Within PBEsol, a (100)-oriented surface of SnMg2SiN4 (#82) (4.7 Å slab) is found to have a mean distance to the nearest neighbour of 1.898 Å, a distance between the film's outermost nuclei of 2.518 Å and a shortest distance between two atoms of 1.749 Å.